Computed values

With rev-vdW-DF2, we obtain for adsorbed In atom (In_ad) on free-standing monolayer 1T-SnS2 (remark: depends on the cell's size; not checked against measurements) a formation energy when neutral (from solid In) of -0.13 eV.
Calculations on the reaction Si-O + H2S → Si-SH + H-O of one molecule with one Si-O bond in organosilicate glass (SiCOH) with two methyl groups to three Si (modelled as Si27C18O45H54) (at one 1.63 Å bond picked for a low transition state, with the attacked Si bonded to 3 O and 1 C, and the leaving O to 2 Si at an angle of 140° to the bond) with r²SCAN+rVV10 (remark: this method missed its lab check on reaction energies; the glass is a bond-switching model) yield a free energy of reaction (each gas at 1 bar, 25 °C) of 0.73 eV, a free energy of reaction (each gas at 1 bar, 400 °C) of 1.31 eV and a free energy of reaction (each gas at 1 bar, 900 °C) of 2.02 eV.
With r2SCAN meta-GGA, we obtain for polar orthorhombic (Pca21) HfO2 with Sm on 12.5% of the cation sites and compensating vacancies on 3.12% of the O sites (stress-free, one quasi-random Hf28Sm4O62 cell) (remark: not checked against measurements) a lattice constant a of 5.283 Å, a lattice constant b of 5.084 Å and a lattice constant c of 5.141 Å.
Calculations on Na in place of Ba at the 180° domain wall on (100) in tetragonal BaTiO3 (with a and b clamped to SrTiO3, charge -1, defect at (0, 0, 0) of the non-polar parent's cell, one defect per 65 Å² of wall) with r²SCAN+rVV10 (remark: not checked against measurements; the defect partly reverses its neighbours; uncorrected for its images' field, which can attract the wall) yield a binding energy to the wall (positive if they attract) of 0.000 eV and a size of its energy difference between the two domains of 0.000 eV.
With r2SCAN meta-GGA, we obtain for an In atom (bonded to 4 O; 3.17 Å from the defect) at interstitial H (charge -1; as H on metal; nearest metals In at 1.8 Å, Zn at 2.0 Å, Zn at 2.4 Å, Zn at 2.5 Å and In at 3.2 Å) in amorphous InGaZnO4 of low density (5.24 g/cm³) (remark: not checked against measurements; a learned potential made the glass; usually not the lowest form at this charge; without the cell's charged background, about 0.2 eV higher per unit of positive charge; with the core hole its sign may differ) an initial-state In 1s binding-energy shift (relative to its element's mean in the defect-free film) of -0.11 eV and an initial-state In 1s binding-energy shift (relative to the same atom without the defect) of -0.13 eV.
With RPBE//r²SCAN+rVV10, we obtain for the etch step (*N)2(*NH)SiF + HF(g) → (*N)2SiF2···*NH2 (HF adding across the Si-N back bond (to *NH), with a neighbouring group of the surface as the proton's relay) on β-Si3N4(0001) with 6.0 OH and 6.0 NH per nm² (1.50 nm² cell) (remark: r2SCAN+rVV10 missed its lab check on barriers; the surface is metastable, as it has a lower form) an activation barrier (from the adsorbed state) of 1.38 eV, a transition-state energy (relative to the separated reactants) of 1.12 eV and a reverse barrier of 0.31 eV.
With ωB97M-V/C-PCM//B3LYP-D4, we obtain for the aqueous cleavage of the Si-Cl bond of Si(OSiH3)(OH)2-Cl (a cluster model of SiO2 with leftover Cl) by water (3 further explicit waters, in pure water, direct path with no adduct) (remark: this method missed its lab check) a Gibbs energy barrier at 25 °C (largest rise from the reactants or any minimum reached first) of 41.1 kJ/mol and a log10 of the Eyring rate per bond in s⁻¹ (25 °C, in pure water) of 5.6.
With rev-vdW-DF2 on r²SCAN+rVV10 geometries, we obtain for one Ni atom on free-standing pristine monolayer 1T-PtS2 (remark: the same calculation in r2SCAN+rVV10 missed its lab check) a binding energy (at its deepest site, against the free atom, positive if bound) of 3.17 eV.
Calculations on a Zn atom (bonded to 5 O; 3.69 Å from the defect) at an O vacancy (charge 0; the missing O was bonded to 2 In and 1 Zn; nearest metals In at 1.7 Å, Zn at 1.8 Å, In at 1.9 Å, In at 3.3 Å and Zn at 3.3 Å) in amorphous In-Ga-Zn-O (In:Ga:Zn = 3:1:1) with r2SCAN meta-GGA (remark: not checked against measurements; a learned potential made the glass; it may ionize in a larger cell; includes a lasting rearrangement of the glass; with the core hole its sign may differ) yield an initial-state Zn 1s binding-energy shift (relative to its element's mean in the defect-free film) of -0.23 eV and an initial-state Zn 1s binding-energy shift (relative to the same atom without the defect) of -0.10 eV.
With r²SCAN+rVV10//rev-vdW-DF2, we obtain for CH3C(CH3)C(CH3)CH3(ads) → CH3C(CH2)C(CH3)CH3(ads) + H(ads) on the Ru(0001) surface (remark: the same calculation in rev-vdW-DF2 missed its lab check) an activation barrier from the adsorbed reactant of 0.22 eV and an energy of the transition state relative to the gas-phase reactant of -1.36 eV.
Calculations on an isolated neutral In–La atom pair (lowest electronic state found) with scalar-relativistic r²SCAN yield an energy of the next electron configuration found above the lowest (0.35 Å apart) of 0.14 eV, an energy of the next electron configuration found above the lowest (0.6 Å apart) of 0.11 eV, an energy of the next electron configuration found above the lowest (0.7 Å apart) of 0.79 eV, an energy of the next electron configuration found above the lowest (0.8 Å apart) of 0.44 eV, an energy of the next electron configuration found above the lowest (1 Å apart) of 0.41 eV and an energy of the next electron configuration found above the lowest (1.1 Å apart) of 0.93 eV.
With r2SCAN meta-GGA, we obtain for the nearest metal to an H on metal at an O vacancy holding two H (charge 0) in amorphous Ga2O3 (remark: such values missed their lab check; a learned potential made the glass) a size of the quadrupole coupling C_Q of ⁷¹Ga (mean over 8 sites where that is Ga) of 20.0 MHz, a size of the quadrupole coupling C_Q of ⁷¹Ga (lowest of 8 sites where that is Ga) of 4.6 MHz, a size of the quadrupole coupling C_Q of ⁷¹Ga (highest of 8 sites where that is Ga) of 40.3 MHz and a scatter (1σ) of the size of the quadrupole coupling C_Q of ⁷¹Ga (over 8 sites where that is Ga) of 11.3 MHz.
With PBEsol on r²SCAN geometries, we obtain for substitutional As on the Al site at the (11-20) prismatic stacking fault in hexagonal aluminum nitride AlN (space group P6_3mc) (with a shift of 1/2[1-101], charge 0) (remark: not checked against measurements) a segregation energy (on the site nearest the fault plane, negative if bound) of -0.957 eV.
With r²SCAN-D4//ωB97X-D3(BJ), we obtain for the gas-phase dissociative ionization e⁻ + WEtCl5 → WEtCl4⁺ + Cl + 2 e⁻ (remark: not checked against measurements) a thermochemical threshold energy at 0 K of 10.01 eV.
With PBEsol + Boltzmann transport with a constant mean free path, we obtain for LiMo6S8 (space group R-3) (r2SCAN structure) (remark: the same calculation in r2SCAN missed its lab check) an apparent carrier density from the size of the mean Hall coefficient at 295 K of 6.14 ×10²² cm⁻³ and a Hall mobility at 295 K per nm of mean free path of 0.308 cm²/(V s).
Calculations on the gas-phase reaction Rh(allyl)3 + H2 → Rh(allyl)2H + propene with CCSD(T)//PBE0-D3(BJ) (remark: not checked against measurements; oxidative addition wasn't searched) yield an activation enthalpy at 298 K (one step, from separated reactants) of 105.0 kJ/mol.
With B3LYP-D4/C-PCM with no outer waters, we obtain for the aqueous [Au(NH3)4]³⁺ ion (square planar, singlet) a N-H bond length of the most positive H of 1.029 Å, a zero-point energy of 418.5 kJ/mol, a harmonic wavenumber of the symmetric stretch of the bonds to Au of 542 cm-1 and a coordination number of Au of 4.
Calculations on a Zn atom (bonded to 4 O; 1.83 Å from the defect) at an O vacancy (charge 0; the missing O was bonded to 1 Ga and 3 Zn; nearest metals Ga at 1.6 Å, Zn at 1.8 Å, Zn at 2.5 Å, Zn at 2.7 Å and Ga at 3.6 Å) in amorphous Ga-Zn-O with Ga:Zn = 1:1 with HSE06 on r²SCAN geometries (remark: such values missed their lab check; a learned potential made the glass) yield a quadrupole coupling C_Q of ⁶⁷Zn of 19.9 MHz.
Calculations on N(CH3)2 adlayer on Si-terminated CoSi2(111) (1.12 nm² cell) with r²SCAN+rVV10//rev-vdW-DF2 (remark: not checked against measurements) yield a mean formation energy per adsorbate (0.9 per nm², against CH4(g), NH3(g) and H2(g)) of 1.00 eV, a mean formation energy per adsorbate (1.8 per nm², against CH4(g), NH3(g) and H2(g)) of 1.05 eV, a mean formation energy per adsorbate (2.7 per nm², against CH4(g), NH3(g) and H2(g)) of 1.09 eV, a mean formation energy per adsorbate (3.6 per nm², against CH4(g), NH3(g) and H2(g)) of 1.13 eV, a mean formation energy per adsorbate (4.5 per nm², against CH4(g), NH3(g) and H2(g)) of 1.31 eV and a mean formation energy per adsorbate (5.4 per nm², against CH4(g), NH3(g) and H2(g)) of 1.55 eV.
With HSE06 hybrid DFT, we obtain for an O vacancy near the interface of amorphous Al2O3 on amorphous InGaZnO4 (5.1 Å into the amorphous InGaZnO4 from interface 2, at a site bonded to 2 In + 2 Zn) (remark: one site in one model) a net spin moment (charge state +1) of 1 μB, a shortest distance across the vacancy, Zn-In (charge state +1) of 2.89 Å and a largest Hirshfeld spin of one atom, on In (charge state +1) of 0.18 μB.
Calculations on the loss of one H atom from adsorbed CH3CH2OH to the Mo(110) surface, leaving CH3CH2O* and H*, at a fluorine precoverage of 10.7 atoms per nm² (1.12 nm² cell) with optB88-vdW//rev-vdW-DF2 (remark: the same calculation in rev-vdW-DF2 missed its lab check on clean surfaces' barriers; the layer has a lower arrangement that the search missed; the barrier may be too high, as the path starts above the reactants' lowest state) yield an activation barrier from the adsorbed reactant of 0.89 eV, a reverse activation barrier from the separately adsorbed products of 1.95 eV and an energy of the transition state less that on the clean surface, both relative to the gas of 0.22 eV.
Calculations on the reaction O-[C3H9Si]* + Ru(EtCp)2 → O-Ru(EtCp)* + [C3H9Si]EtCp (Ru(EtCp)2 = bis(ethylcyclopentadienyl)ruthenium) at a full inhibitor layer of (dimethylamino)trimethylsilane (bound by SiMe3(NMe2) + H* → SiC3H9* + C2H7N; 2.7 per nm²) on a-Al2O3 with a surface OH coverage of 7.2 per nm² (1.11 nm² cell, gas at 10 Pa) with transition-state theory on optB88-vdW//r²SCAN+rVV10 (remark: not checked against measurements; a higher saddle may lie on the way; from a constrained structure, not a true saddle; one patch of a glass that a learned potential made; the slab has a lower form; with estimated vibrations) yield a log10 of the rate constant of the reaction from the adsorbed state in s⁻¹ (250 °C) of -28.2.
With PBEsol ΔSCF on r²SCAN+rVV10 geometries, we obtain for a Hf atom (in C3H11HfO3Si; bonded to 3 O, and to 2 O of the surface) of the adsorbed product of the step Hf-O-H* + SiMe3(NMe2) → Hf-O-SiMe3* + HNMe2 (earlier: HfCl4 binds at O-H and loses Cl as HCl, then H2O replaces the grafted group's Cl with OH, releasing HCl (three times)) on OH-terminated α-cristobalite SiO2(101) bearing 4.9 single Si–OH groups per square nanometer (coverage 0.61 per nm²) (remark: its lab check passed, but had no case like this; its calibration, in a metal, may not carry over; the product may have lower forms; less sure for a transition metal in a compound) a core-level Hf 4f7/2 binding energy (from the vacuum level of the adsorbate-free surface, calibrated to one measured line) of 22.24 eV.
Calculations on wurtzite AlN with Sc on 8.33% of the cation sites ((0001) film at +3% biaxial strain, one quasi-random Al44Sc4N48 cell) with DFT (PBEsol) (remark: not checked against measurements) yield a static permittivity perpendicular to c (at fixed strain) of 9.25 and a static permittivity along c (at fixed strain) of 11.94.